formula  symmetry  case  functional  remark  substitution energy [eV]
In2Bi2Te5  P-3m1  Zn substituting for In, 1 in 8  MACE-MPA-0 (machine-learned potential)  doubtful: it includes the strain energy of another functional's geometry  -0.3